DFT results

DD-r2SCANH predicts that Al2Si2O7 in C2/c has a theoretical band gap of 9.53 eV.
HSE06 gives C2H6SeSCl2 in Cm a theoretical band gap of 2.96 eV.
HSE06 gives ZrCa4N4 in P-1 a theoretical band gap of 2.15 eV.
r2SCAN+rVV10 predicts that ordered Mg0.5Hg0.5Se0.5S0.5 in R3m has a theoretical band gap of 0.75 eV.
DD-r2SCANH with spin-orbit coupling predicts that InCd2LiTe4 in I-42m has a theoretical band gap of 2.07 eV.
HSE06 gives Cr3Mg2LuS8 in R-3m a theoretical band gap of 2.56 eV.
r2SCAN gives Ti2AlB6 in P6/mmm a theoretical band gap of 0.00 eV.
HSE06 gives BaLi2Te2 in I4/mmm a theoretical band gap of 2.08 eV.